formula; space group; case; theory; remark; ⁶⁹Ga isotropic hyperfine coupling [MHz]; ⁶⁹Ga anisotropic hyperfine parameter b (A∥ = a + 2b) [MHz]
wurtzite GaN; P63mc; Li on Ga's site, charge +1, spin 3/2, about Cs symmetry, nucleus: Ga with 4 N at 1.92 to 1.96 Å, 3.84 Å from the atom with the most spin, mean of 3 alike; PBEsol on HSE06 geometries; "a lower, rearranged state exists; the ground state is unsure; the isotropic part lacks core polarization"; -14.2; 0.81